{"formula": "Cs2S3", "sg": "Cmc21", "xc": "r2SCAN+SOC", "remark": "The undoped crystal's own electrons and holes change the coefficient by 10 μV/K or more up to 10¹⁸ per cm³ at 900 K, and the second set's often at heavier doping and lower temperature too. Those values hang on the gap, and on giving electrons and holes the same relaxation time. r2SCAN usually makes a gap too narrow. HSE06 gives these bands a gap of 2.41 eV; The holes are so heavy that they may hop rather than move in bands, which the calculation assumes", "intrinsic Seebeck coefficient at 900 K with DOS scattering [μV/K]": -934}
{"formula": "CuInTeS", "sg": "R3m", "xc": "HSE06+SOC", "intrinsic Seebeck coefficient at room temperature with DOS scattering [μV/K]": -28, "intrinsic Seebeck coefficient at 600 K with DOS scattering [μV/K]": -26, "intrinsic Seebeck coefficient at 900 K with DOS scattering [μV/K]": -22}
{"formula": "TbPdAs", "sg": "Pnma", "xc": "r2SCAN+SOC", "remark": "The undoped crystal's own electrons and holes change the coefficient by 10 μV/K or more up to 10¹⁹ per cm³ at 300 K, up to 10²⁰ at 600 K and up to 10²⁰ at 900 K, and the second set's often at heavier doping and lower temperature too. Those values, of which some even have their sign reversed, hang on the overlap, and on giving electrons and holes the same relaxation time. r2SCAN can close a real gap. In the DFT code and without spin-orbit coupling, HSE06 gives these bands no gap", "intrinsic Seebeck coefficient at room temperature with DOS scattering [μV/K]": 19, "intrinsic Seebeck coefficient at 600 K with DOS scattering [μV/K]": 32, "intrinsic Seebeck coefficient at 900 K with DOS scattering [μV/K]": 39}
{"formula": "PrBi2O4Cl", "sg": "P4/mmm", "xc": "r2SCAN+SOC", "intrinsic Seebeck coefficient at 900 K with DOS scattering [μV/K]": -859}
{"formula": "ZnIn2TeS3", "sg": "P1", "xc": "r2SCAN+SOC", "intrinsic Seebeck coefficient at 900 K with DOS scattering [μV/K]": -839}
{"formula": "Zr2NiRuBi2", "sg": "I-42d", "xc": "r2SCAN+SOC", "remark": "The undoped crystal's own electrons and holes change the coefficient by 10 μV/K or more up to 10¹⁸ per cm³ at 600 K and up to 10¹⁹ at 900 K, and the second set's often at heavier doping and lower temperature too. Those values, of which some even have their sign reversed, hang on the gap, and on giving electrons and holes the same relaxation time. HSE06 gives these bands a gap of 0.67 eV", "intrinsic Seebeck coefficient at room temperature with DOS scattering [μV/K]": 382, "intrinsic Seebeck coefficient at 600 K with DOS scattering [μV/K]": 41, "intrinsic Seebeck coefficient at 900 K with DOS scattering [μV/K]": -98}
{"formula": "RhBi2", "sg": "P21/c", "xc": "r2SCAN+SOC", "remark": "The undoped crystal's own electrons and holes change the coefficient by 10 μV/K or more up to 10²⁰ per cm³ at 300 K, up to 10²¹ at 600 K and up to 10²¹ at 900 K, and the second set's often at heavier doping and lower temperature too. Those values, of which some even have their sign reversed, hang on the overlap, and on giving electrons and holes the same relaxation time. HSE06 gives these bands no gap", "intrinsic Seebeck coefficient at room temperature with DOS scattering [μV/K]": -43, "intrinsic Seebeck coefficient at 600 K with DOS scattering [μV/K]": -32, "intrinsic Seebeck coefficient at 900 K with DOS scattering [μV/K]": -27}
{"formula": "Ag2CdGeTe2Se2", "sg": "C2", "xc": "HSE06+SOC", "intrinsic Seebeck coefficient at 600 K with DOS scattering [μV/K]": -568, "intrinsic Seebeck coefficient at 900 K with DOS scattering [μV/K]": -373}
{"formula": "Cu2HgGeSe3S", "sg": "Cm", "xc": "r2SCAN+SOC", "remark": "The undoped crystal's own electrons and holes change the coefficient by 10 μV/K or more up to 10¹⁹ per cm³ at 300 K, up to 10²⁰ at 600 K and up to 10²⁰ at 900 K, and the second set's often at heavier doping and lower temperature too. Those values, of which some even have their sign reversed, hang on the gap, and on giving electrons and holes the same relaxation time. r2SCAN usually makes a gap too narrow. HSE06 gives these bands a gap of 0.58 eV", "intrinsic Seebeck coefficient at room temperature with DOS scattering [μV/K]": -79, "intrinsic Seebeck coefficient at 600 K with DOS scattering [μV/K]": -49, "intrinsic Seebeck coefficient at 900 K with DOS scattering [μV/K]": -34}
{"formula": "BaAg2GeSe4", "sg": "I222", "xc": "r2SCAN+SOC", "remark": "The undoped crystal's own electrons and holes change the coefficient by 10 μV/K or more up to 10¹⁸ per cm³ at 600 K and up to 10¹⁹ at 900 K, and the second set's often at heavier doping and lower temperature too. Those values hang on the gap, and on giving electrons and holes the same relaxation time. r2SCAN usually makes a gap too narrow. HSE06 gives these bands a gap of 0.93 eV", "intrinsic Seebeck coefficient at room temperature with DOS scattering [μV/K]": 150, "intrinsic Seebeck coefficient at 600 K with DOS scattering [μV/K]": 100, "intrinsic Seebeck coefficient at 900 K with DOS scattering [μV/K]": 88}
{"formula": "PdSe6Br2", "sg": "P-1", "xc": "HSE06+SOC", "intrinsic Seebeck coefficient at 900 K with DOS scattering [μV/K]": 101}
{"formula": "MgBe2As2", "sg": "P-3m1", "xc": "HSE06+SOC", "intrinsic Seebeck coefficient at 600 K with DOS scattering [μV/K]": -266, "intrinsic Seebeck coefficient at 900 K with DOS scattering [μV/K]": -272}